First-principles data

SCAN+rVV10 gives GaCuHf (P-6m2) (fixed HfAuGa cell) (remark: doubtful: it relaxed to a cell whose proportions differ from the given one's by over 8%) a density of states N(E) averaged over approximately E_F ± 0.4 eV of 0.350 states/eV per atom.

BEEF-vdW gives CaScPt2 (Amm2) a density of states N(E) averaged over approximately E_F ± 0.4 eV of 0.544 states/eV per atom.

PBEsol predicts that Ni5Si (C2/m) has a density of states N(E) averaged over approximately E_F ± 0.4 eV of 1.285 states/eV per atom, a DOS spin polarization near E_F of -6.94 % and a largest on-site spin moment of 0.102 Bohr magnetons.

PBEsol+SOC predicts that RuMnYSi2 (I-4m2) has a density of states N(E) averaged over approximately E_F ± 0.4 eV of 0.502 states/eV per atom, a largest on-site spin moment of 2.601 Bohr magnetons and a largest orbital moment magnitude on any atom of 0.038 Bohr magnetons.

r2SCAN+D3(BJ) gives VGeS4 (I41md) a density of states N(E) averaged over approximately E_F ± 0.4 eV of 0.435 states/eV per atom.

r2SCAN gives orthorhombic PtSi (Pnma) a density of states N(E) averaged over approximately E_F ± 0.4 eV of 0.228 states/eV per atom.

LDA+SOC predicts that Au3Rh (Pm-3m) has a density of states N(E) averaged over approximately E_F ± 0.4 eV of 1.058 states/eV per atom.

r2SCAN+D4 gives Zn4Au4InMgBa2 (C2/m) a density of states N(E) averaged over approximately E_F ± 0.4 eV of 0.417 states/eV per atom.

LDA gives IrCoGe4 (P4/mmm) a density of states N(E) averaged over approximately E_F ± 0.4 eV of 0.444 states/eV per atom.

PBEsol gives CoNiHg2 (P4/mmm) a density of states N(E) averaged over approximately E_F ± 0.4 eV of 1.049 states/eV per atom, a DOS spin polarization near E_F of -41.29 %, a maximum phonon frequency at Γ (simulation cell) of 204.5 1/cm and a largest on-site spin moment of 1.026 Bohr magnetons.

SOGGA11 gives Si5Se7 (C2/m) a density of states N(E) averaged over approximately E_F ± 0.4 eV of 0.315 states/eV per atom.

r2SCAN gives Mg4Sr2Ba2SiGe3 (I4mm) a density of states N(E) averaged over approximately E_F ± 0.4 eV of 0.092 states/eV per atom, a maximum phonon frequency at Γ (simulation cell) of 284.3 1/cm and a BaSrMg2Si2–BaSrMg2Ge2 mixing energy (P4mm endmembers as reference) of -0.412 meV atom⁻¹.

r2SCAN-L gives PtCuRu2O8 (Immm) (-1.5% (100) biaxial strain, out-of-plane dimension fixed) a density of states N(E) averaged over approximately E_F ± 0.4 eV of 0.618 states/eV per atom.

HSEsol predicts that PtPdCa2Ge6 (Amm2) has a density of states N(E) averaged over approximately E_F ± 0.4 eV of 0.271 states/eV per atom.

r2SCAN gives Sn4CGe3 (Amm2) a density of states N(E) averaged over approximately E_F ± 0.4 eV of 0.253 states/eV per atom and a maximum phonon frequency at Γ (simulation cell) of 478.1 1/cm.

optB88-vdW predicts that AlAuTi (Cmcm) has a density of states N(E) averaged over approximately E_F ± 0.4 eV of 0.876 states/eV per atom.

r2SCAN predicts that PtBaSbGe2 (Fmm2) has a density of states N(E) averaged over approximately E_F ± 0.4 eV of 0.262 states/eV per atom and a maximum phonon frequency at Γ (simulation cell) of 223.8 1/cm.

r2SCAN gives NiAs-type PbPt a density of states N(E) averaged over approximately E_F ± 0.4 eV of 0.452 states/eV per atom and a maximum phonon frequency at Γ (simulation cell) of 160.9 1/cm.

LDA gives Re3HfS6Te2 (P3m1) a density of states N(E) averaged over approximately E_F ± 0.4 eV of 0.715 states/eV per atom.

HSE12s gives Al2Ir3Mo (P4/mmm) a density of states N(E) averaged over approximately E_F ± 0.4 eV of 0.190 states/eV per atom.

WC predicts that InAgNiAu (F222) has a density of states N(E) averaged over approximately E_F ± 0.4 eV of 0.516 states/eV per atom.

LDA gives Ag5CuHf6 (Cmm2) a density of states N(E) averaged over approximately E_F ± 0.4 eV of 0.520 states/eV per atom.

PBEsol predicts that Al3CoSc3Ge2 (P-62m) has a density of states N(E) averaged over approximately E_F ± 0.4 eV of 0.364 states/eV per atom.

rVV10 gives VHfS2Se2 (P2/m) a density of states N(E) averaged over approximately E_F ± 0.4 eV of 0.542 states/eV per atom, a DOS spin polarization near E_F of 72.11 %, a maximum phonon frequency at Γ (simulation cell) of 296.3 1/cm and a largest on-site spin moment of 1.152 Bohr magnetons.

LDA (VWN) gives PdScSi (P-6m2) a density of states N(E) averaged over approximately E_F ± 0.4 eV of 0.437 states/eV per atom.

HSE12+SOC predicts that Ti3MoN2 (Imma) has a density of states N(E) averaged over approximately E_F ± 0.4 eV of 0.400 states/eV per atom.

WC predicts that In8Bi2NiCu (I4/mmm) has a density of states N(E) averaged over approximately E_F ± 0.4 eV of 0.457 states/eV per atom and a NiBiIn4–CuBiIn4 mixing energy (P4/mmm endmembers as reference) of -0.007 meV atom⁻¹.

r2SCAN predicts that WPt3S8 (P-3m1) has a density of states N(E) averaged over approximately E_F ± 0.4 eV of 0.132 states/eV per atom.

LDA gives Mn4CN (Fdd2) a density of states N(E) averaged over approximately E_F ± 0.4 eV of 1.074 states/eV per atom, a DOS spin polarization near E_F of 12.14 % and a largest on-site spin moment of 1.955 Bohr magnetons.

PBEsol predicts that Au3Ta2 (Fmmm) has a density of states N(E) averaged over approximately E_F ± 0.4 eV of 0.654 states/eV per atom and a maximum phonon frequency at Γ (simulation cell) of 170.8 1/cm.

r2SCAN predicts that C5Bi4 (R3c) has a density of states N(E) averaged over approximately E_F ± 0.4 eV of 0.204 states/eV per atom.

HSE06 gives In3Au6BiSb2 (P1) a density of states N(E) averaged over approximately E_F ± 0.4 eV of 0.325 states/eV per atom and an InAu2Sb–InAu2Bi mixing energy (Pm endmembers as reference) of 2.298 meV atom⁻¹.